| formula | symmetry | method | elastic stiffness c44 [GPa] | ν (Hill average) | empirically predicted hardness HV [GPa] | longitudinal wave speed cL in a polycrystal [km s⁻¹] | transverse wave speed cT in a polycrystalline solid [km s⁻¹] | θD^el [K] |
|---|---|---|---|---|---|---|---|---|
| C5Si | #164 | PET-MAD-S 1.6 (machine-learned potential) | 283.6 | 0.151 | 47.25 | 14.94 | 9.585 | 1626 |